{"compound": "InF3(01-12)", "system": "reaction In* + 3 F* + 2 PEt3(g) → In vacancy + InF3(PEt3)2(g) at a top In atom (originally bonded to 6 F), 1.17 nm² cell", "method": "HSE06-D3(BJ)//r²SCAN+rVV10", "remark": "not checked against measurements", "overall reaction energy per atom removed [eV]": 1.83}
{"compound": "(-111)-oriented HfF₄ surface", "system": "reaction Hf* + 4 F* + 2 C2H6(g) → Hf vacancy + HfF2(C2H5)2(g) + 2 HF(g) at a top Hf atom (originally bonded to 6 F), surface area of 1.78 nm² per cell", "method": "r²SCAN+rVV10", "remark": "this method missed its lab check on which materials etch", "overall reaction energy per atom removed [eV]": 7.81}
{"compound": "crystalline ZrO₂", "space_group": "P21/c", "system": "etch reaction ZrO2(s) + 4 CH3SH(g) → Zr(SCH3)4(g) + 2 H2O(g)", "method": "HSE06-D3(BJ)//r²SCAN+rVV10", "remark": "only r2SCAN+rVV10 has a lab check's verdict", "overall reaction energy per atom removed [eV]": 3.40}